SevenNet-l3i5 (machine-learned potential) predicts that a sheet of Pb4SO3 (remark: doubtful: the cell and its end members may not have kept one structure) has a mixing enthalpy ΔH_mix with respect to PbO and PbS in the same 2D structure of 100.7 meV per atom.